First-principles data

When SrInAlSe₄ (P4/nbm, no. 125) is calculated with MACE-MPA-0 (machine-learned potential), the lowest optical phonon at the zone centre (negative if imaginary) is 40.67 cm⁻¹. We ran DFT-PBEsol on Zr₃S (P6₃22, no. 182) and found that its calculated band gap is 0.0 eV. When an ultrathin sheet of SnGeO₄ is calculated with vdW-DF-cx, the electron affinity is 5.7 eV. When Ga₂Al₂As₃Sb (P3m1, no. 156) is calculated with PET-OMat-S (machine-learned potential), the energy of formation is -0.3 eV per atom. When UO₂H₂ (R-3m, no. 166) is calculated with SevenNet-l3i5+D3(BJ) (machine-learned potential), the volume is 16 Å³ per atom. When MgCd3Zn2Se6 (Cm) (-1.5% biaxial strain in the (001) plane) is calculated with DFT-PBEsol, the volume is 26 Å³ per atom. We ran DFT (r2SCAN) on NbNi2Si2 (I4/mmm) and found that its energy of formation is -0.6 eV per atom. When VPtSe3Te (Cm) (+3% biaxial strain in the (100) plane, other dimensions held) is calculated with HSE06+D3(BJ), the net moment is 0.2 μB per atom. When Ir₇Pt (Fmm2, no. 42) (uniaxially strained by +1.5% along [001]) is calculated with DFT-PBEsol, the density of states within about 0.2 eV of the Fermi level is 1.278 states/eV per atom, the energy relative to the unstrained cell is 4.747 meV/atom and the uniaxial stress, positive in tension is 6.849 GPa. When InSnS₃ (C2/m, no. 12) (in the InGeS₃ lattice) is calculated with HSE06+D3(BJ), the calculated smallest direct gap is 1.962 eV. When Ta2Ir5RuAl4 (I4/mmm) is calculated with MACE-MPA-0 (machine-learned potential), the volume is 14 Å³ per atom. We ran MACE-MPA-0 (machine-learned potential) on BeAs₂ (C2/c, no. 15) ((001) in-plane biaxial strain of +0.8%) and found that its energy relative to the unstrained cell is 0.879 meV/atom and its mean in-plane stress, positive in tension is 0.897 GPa.